First-principles data

Zr3VSe8 in R-3m | rVV10 | K0 34 GPa
FrK2AgAu2Sb2 in C2/m | PBEsol | K0 22 GPa
Ca2MgPt4Ge3 in P-4m2 | MACE-MPA-0 (machine-learned potential) | K0 89 GPa
VPd5As in P4/mmm | PBEsol | K0 185 GPa
Pd4In3 in R-3 | PET-OMAD-S (machine-learned potential) | K0 127 GPa
MoRu2Ni in P4/mmm | PBEsol | K0 304 GPa
CoNi5 in Amm2 | EAM (force field) | K0 163 GPa
Mn4Co3Pt in P4/mmm | PBEsol | K0 211 GPa
ordered Cu2PbSe0.5S0.5Te2 in Cm | PET-OMAD-S (machine-learned potential) | K0 50 GPa
Mg3NbAu4 in P4/mmm | r2SCAN | K0 111 GPa
Fe6Cu3PdNi2 in P4/mmm | SevenNet-0 (machine-learned potential) | K0 183 GPa
ordered Sn0.4Ge0.6S0.2Te0.8 in C2/m | SevenNet-l3i5 (machine-learned potential) | K0 42 GPa
Hf6CSb in R-3 | MACE-MPA-0 (machine-learned potential) | K0 126 GPa
Na2NiO3 in C2/m | PBEsol | K0 110 GPa
TaAg in P4/mmm | PBEsol | K0 179 GPa
NaCuC2 in P4/mmm | PBEsol | K0 46 GPa